DFT results

* La2MnCoSi2 in P-4m2, -1% biaxial strain in the (001) plane: DFT (PBE) density of states within about 0.2 eV of the Fermi level 0.881 states/eV per atom, spin polarisation near the Fermi level -51.39 %, largest spin moment on one atom 1.354 μB, energy relative to the unstrained cell 1.222 meV/atom, mean in-plane stress, positive in tension -1.167 GPa
* NbNBr in Pmn21, orthorhombic, in the NbNCl lattice: SCAN density of states within about 0.2 eV of the Fermi level 0.375 states/eV per atom
* Nb3Ge in Pm-3m: DFT (LDA) density of states within about 0.2 eV of the Fermi level 0.867 states/eV per atom
* TiNbN2 in P4/mmm, tetragonal, under biaxial strain of +2.4% in the (110) plane, other dimensions fixed: DFT (r2SCAN) density of states within about 0.2 eV of the Fermi level 0.503 states/eV per atom, energy relative to the unstrained cell 26.39 meV/atom, mean in-plane stress, positive in tension 16.50 GPa